Pd3MnBi2O8 [P-1]
functional: HSE
calculated single-spin-channel band gap: 1.96 eV

Al2NiHf3N [Fd-3m]
functional: r²SCAN
average Hf Bader charge: 1.34 e
average Ni Bader charge: -2.65 e
average Al Bader charge: 0.31 e
average N Bader charge: -1.98 e

CsPuF3 [C2/m]
functional: r²SCAN
VB1–VB2 splitting in the spin channel of the VBM: 0.22 eV

Sb2TeS2 [R-3m]
functional: r²SCAN
E_g (r2SCAN, no SOC): 0.91 eV